r²SCAN+rVV10 predicts that N2O adsorbed on bare Ir(111) (coverage 0.98 per nm², intact) (remark: at best metastable, as a reacted form is lower in r2SCAN+rVV10) has a slab deformation energy of 0.14 eV, a deformation energy of the adsorbate of 2.61 eV, an interaction energy of the strained adsorbate and surface in the distortion/interaction analysis of -3.35 eV, an E$_c$^nl contribution to E$_{ads}$ of -0.27 eV, a change in zero-point energy upon adsorption of -0.02 eV and a largest harmonic wavenumber of the adsorbed species of 1589 cm-1.
HSE06 on r²SCAN+rVV10 geometries gives cubic rocksalt (B1) AlN with 8.33% lutetium substitution on the cation sublattice (stress-free, Al$_{44}$Lu$_4$N$_{48}$ SQS supercell, one configuration) (remark: this method missed its lab check) a theoretical E$_{gap}$ (counting any defect levels) of 4.35 eV.